First-principles data

ZnMnLa6N2 (I4/mmm), -1.2% biaxial strain in the (110) plane / r2SCAN (remark: doubtful) / E(ε) − E(0) 1.887 meV per atom / mean in-plane normal stress in the tension-positive convention -1.016 GPa